crystal; space group; case; method; surface energy γ [J m⁻²]
LiCu5V2O8; P-42m; (112) surface; r2SCAN+U+rVV10; 0.76
AlSi5B23; P1, #1; (1-10)-oriented surface; r2SCAN+rVV10; 1.99
PdMgSr4Si2; I4/mcm, #140; (211)-oriented surface; r²SCAN; 0.56
MoSi; P4/nmm; (110) surface; r²SCAN; 2.21
Bi2Au3Cs3; Cmcm, #63; (100)-oriented surface; r²SCAN; 0.16
AgPd3Se; Pa-3, #205; (100)-oriented surface; r²SCAN; 0.91
Fe6Mn2Zr; I41/amd, #141; (116)-oriented surface; r²SCAN; 2.04
SnCd2As2; P-3m1, #164; (01-11)-oriented surface; r2SCAN+rVV10; 0.52
Co6V5Sc2Sb7; I-4m2, #119; (001)-oriented surface; PBEsol; 0.73
K8Ti9Te18; Cm; (001) surface; r2SCAN+rVV10; 0.35
MgSb2S4; C2/m, #12; (101)-oriented surface; r2SCAN+rVV10; 0.28
Y2CaO4; Fd-3m, #227; (310)-oriented surface; r²SCAN; 1.35
VCoSi; Pnma; (101) surface; r²SCAN; 2.67
AsF5; R32, #155; (01-15)-oriented surface; r2SCAN+rVV10; 0.06
NiTe2; Fd-3m; (311) surface, no spin; r2SCAN+rVV10; 0.60
Mg3Ca4H14; P-62m, #189; (10-12)-oriented surface; r²SCAN; 0.68
NbLi2N2F; P-3m1, #164; (01-13)-oriented surface; r²SCAN; 0.79
PBr5; P4/nmm; (110) surface; r2SCAN+rVV10; 0.18
AlHg2AgSe4; I-42m, #121; (001)-oriented surface; r2SCAN+rVV10; 0.25
BaCdInBi2; I-4m2; (105) surface; r2SCAN+rVV10; 0.36
tetragonal MgF2; -; (210)-oriented surface; r2SCAN+rVV10; 1.06
K5BaNb6O18; Immm; (110) surface; r²SCAN; 1.14
Ga2IrO6; P312; (10-12) surface; r²SCAN; 0.92
Pa2Se3; Pnma, #62; (100)-oriented surface; r²SCAN; 0.81